Simulation summary

At the PW91 level, Mg2AuAgZnCd in P-6m2 (1 + 1 superlattice) shows a DOS near EF (about ±0.4 eV) of 0.274 states/eV per atom. According to PBE, SrPd2AsSb in I4mm has a DOS near EF (about ±0.4 eV) of 0.421 states/eV per atom.